Computed values

compound & symmetry & case & functional & remark & result \\
\hline
cleavage of the Ge-H bond of GeH2(GeH3)-H (a cluster model of germanium) by OH⁻ with N(CH3)4⁺ in aqueous solution & - & 3 further explicit waters, etchant at 1 mol/L, its parts already together, direct path with no adduct & r2SCAN-D4/SMD//B3LYP-D4 & this method missed its lab check; in ωB97M-V/SMD it lies below a neighboring minimum, so is no barrier from that side & relative Gibbs energy of TS2 (hydrogen transfer, 25 °C, separated reactants as zero) 97.8 kJ/mol \\
P42/nmc tetragonal ZrO2:(Y,H), Y on 6.25% of cation sites, H on 3.12% of anion sites & - & stress-free, one quasi-random Zr30Y2O62H2 cell & r2SCAN+rVV10 & this method missed its lab check & energy referenced to the polar Pca21 structure 18.3 meV per formula unit \\
amorphous indium-gallium oxide (1:1 In:Ga) & - & Ga atom (bonded to 4 O; 3.06 Å from the defect) at interstitial H (charge -1; as a hydroxyl; nearest metals Ga at 2.6 Å, In at 2.7 Å, In at 2.9 Å, In at 2.9 Å and Ga at 2.9 Å) & r2SCAN & not checked against measurements; a learned potential made the glass; metals trap two of the electrons, and in HSE06 such forms are almost never as stable as charge +1; without the cell's charged background, about 0.2 eV higher per unit of positive charge; with the core hole its sign may differ & initial-state Ga 1s core-level shift (CLS) from the mean Ga binding energy in the defect-free film 0.29 eV; initial-state Ga 1s core-level shift (CLS) from the same atom's binding energy in the pristine structure 0.16 eV \\
bare m-HfO2(001) surface & - & ordered monolayer of the phosphonic acid C6H6F9O3P (R-PO(OH)2 → RPO3H* + H*, R = 1H,1H,2H,2H-perfluorohexyl, H* on a surface anion), 1.9 molecules per nm², 1 per cell & BEEF-vdW on rev-vdW-DF2 geometries & not checked against measurements; the surface may rebuild to a lower form; protons moved, so the layer isn't quite the equation's product; includes a rearrangement of the surface & SAM formation energy per molecule vs the unfunctionalized surface and gas-phase precursor (negative if exothermic) -3.82 eV \\
substitutional Cl on the O site in amorphous Ga-Zn-O (Ga:Zn = 5:1) & - & mean over sites & HSE06 + transition-state theory with r2SCAN prefactors & a learned potential made the glass; not checked against measurements; a lower hop is often missed; one hop doesn't show how mobile it is & log10 of the lowest-barrier hop rate per second, charge +1, Cl moving to another site, at 100 °C -9.3; log10 of the lowest-barrier hop rate per second, charge +1, Cl moving to another site, at 250 °C -2.9; log10 of the lowest-barrier hop rate per second, charge +1, Cl moving to another site, at 400 °C 0.6 \\
hydroxylated MgO(111), with 13.1 bridging OH per nm² & - & Cl atom (bonded to Mo; one of 2 alike) of intact adsorbed MoO2Cl2, coverage 1.09 per nm² & r2SCAN ΔSCF on r2SCAN+rVV10 geometries & its lab check passed, but had no case like this; a bond of the surface opens; less sure, as electrons probably drifted into a level that the hole pulls down & E_B(Cl 2p3/2) (adsorbate-free surface E_vac = 0, calibrated to one experimental line) 201.74 eV \\
MoOCl3(g) + CH3CH(CH3)OH(g) → MoO(CH3CH(CH3)O)Cl2(g) + HCl(g) & - & - & ωB97M-V//ωB97X-D3(BJ) & - & κ_Eck at 100 °C for the highest-lying TS 1; κ_Eck at 200 °C for the highest-lying TS 1; κ_Eck at 300 °C for the highest-lying TS 1; κ_Eck at 400 °C for the highest-lying TS 1 \\
ZrSiO4 & I41/amd & F on O's site next to interstitial H, charge -1, spin 1/2, about C1 symmetry, nucleus: Si with 1 H at 1.46 Å, 3 O at 1.65 to 1.68 Å and 1 F at 1.96 Å, 3.63 Å from the atom with the most spin & r2SCAN on HSE06 geometries & the isotropic part lacks core polarization & isotropic hyperfine interaction with the ²⁹Si nucleus -74.0 MHz; anisotropic ²⁹Si hyperfine constant b (A∥ = a + 2b) -1.95 MHz \\
diamond cubic Si & Fd-3m & Au on Si's site next to Se on Si's site, charge +2, spin 1/2, about Cs symmetry, nucleus: Si with 4 Si at 2.35 to 2.37 Å, 7.82 Å from the atom with the most spin, mean of 2 alike & r2SCAN on HSE06 geometries & the isotropic part lacks core polarization & isotropic hyperfine interaction with the ²⁹Si nucleus -11.8 MHz; anisotropic ²⁹Si hyperfine constant b (A∥ = a + 2b) -2.69 MHz \\
reaction SiF3-SiH2PH2 + HF2⁻ in water that cleaves the Si-Si bond (cluster model of P-doped silicon) & - & 3 further explicit waters, etchant at 1 mol/L, associative path & ωB97M-V/C-PCM//B3LYP-D4 & this method missed its lab check; in ωB97M-V/SMD it lies below a neighboring minimum, so is no barrier from that side & free energy of TS4 (2 hydrogen transfers) relative to the isolated reactants at 25 °C 21.4 kJ/mol \\
vacancy on the Ge site near the interface of HfO2/SiO2 on Si0.75Ge0.25(001) pseudomorphic to Si & - & 7.3 Å into the Si0.75Ge0.25 from interface 4, the lower (001) face of Si0.75Ge0.25 against SiO2, at a site bonded to 1 Ge + 3 Si & HSE06 & one site in one model; the defect moves or rebonds away from this site; not converged with the cell's size; this method missed its lab check & E_T,vert(0→-1) − E_V(Si0.75Ge0.25) 0.43 eV; energy gained by relaxing the defect in charge state -1 from the geometry of charge state 0 0.15 eV; E_T,vert(-1→0) − E_V(Si0.75Ge0.25) 0.17 eV; energy gained by relaxing the defect in charge state 0 from the geometry of charge state -1 0.11 eV; ΔQ between the relaxed geometries of charge states 0 and -1 2.5 amu^½ Å \\
Ni(iPr-amd)2 adsorbed on Ni/Si-terminated NiSi(111) precovered with 0.6 iPr-amd per nm² & - & 1.54 nm² cell, iPr-amd: N,N'-diisopropylacetamidinate & r2SCAN+rVV10//rev-vdW-DF2 & the same calculation in rev-vdW-DF2 missed its lab check on clean surfaces; the surface itself rearranges; it binds differently on the clean surface & coverage-induced change in adsorption energy from the clean surface (positive if weaker) 1.23 eV \\